Computed values

KAuO₂ (Cmcm, #63); HSE06; E_form: -0.74 eV/atom
ordered Cs₀.₅Na₀.₅MgSb₀.₅As₀.₅ (Imm2, #44); r2SCAN+rVV10; hole effective mass (harmonic mean over directions): 0.569 m_e
HgZn4Te5 (R3m), at 0.5 GPa; GGA-PBEsol (remark: without LO-TO splitting); ω_max(Γ): 197 cm^-1
Li₂CdF₆ (Fm3̄m, #225); GGA-PBEsol (remark: doubtful: a missing or small moment may come from starting with too little spin, or none); N(E) within ~0.2 eV of EF: 0.722 states/eV per atom
ScTe (P6₃/mmc, #194), at 4.5 GPa; GGA-PBEsol; lowest zone-center optical phonon frequency (negative if imaginary): 84.54 cm^-1
ZrZnSn (P6₃/mmc, #194); r²SCAN; product of resistivity and electron mean free path along the c direction: 7.664 10⁻¹⁶ Ω m²
BaMgCu₂Si₂ (P3̄m1, #164); MACE-MPA-0 (machine-learned potential); bulk modulus B0: 62 GPa
BaZn₂PtAu (I4mm, #107); HSE06; V/N: 22.4 A^3/atom
Ca2LaTaO6 (C2/m); HSE06; ⟨dNN⟩ (Ca site, 5-fold coordination): 2.393 Å
KNbO₃ (Amm2, #38), -0.8% biaxial strain in the (010) plane; r²SCAN; theoretical smallest valence-to-conduction band gap at the same k-point: 3.438 eV
Li₂Bi₂O₂SSe (P4mm, #99); rev-vdW-DF2 (remark: doubtful); hole effective mass (harmonic mean over directions): 0.781 m_e
Sr₂CuSi (R3m, #160), on the lattice of Sr2CuGa; HISS; theoretical band gap Eg: 0.00 eV